{"formula": "Heusler GaNbRu2", "sg": "Fm-3m", "xc": "r2SCAN meta-GGA", "density of electronic states at εF [per eV per atom]": 0.043}